Simulation summary

compound & symmetry & case & theory & result \\
\hline
NaHfW3Si8N16 & P-6m2 & (0001) surface & r²SCAN & work function Φ 1.81 eV \\
FeMoN2 & P63mc & - & r²SCAN & max. atomic moment 3.43 Bohr magnetons; magnetic polarization J 0.00 T; magnitude of the spin polarisation P at the Fermi energy 0.00 %; energy change from FM to the most stable non-FM ordering -6 meV per magnetic atom \\